## amorphous ZrO2 between TiN(001) electrodes with 5.2 more O per nm², model's only Ti atom bonded to four N and two O in the electrode in a stack
PBEsol on r2SCAN geometries results
remark: atoms' shifts narrowly missed their lab check; one small model of the interface
initial-state Ti 2p CLS vs. the electrode-interior average: 1.03 eV